Simulation summary

monoclinic In2AlGaSe2Te2 (Pm, #6)
functional: HSE06 hybrid DFT
remark: doubtful: it includes the strain energy of another functional's geometry
energy of mixing from InGaSeTe and InAlSeTe in the Pm structure: 15.57 meV/atom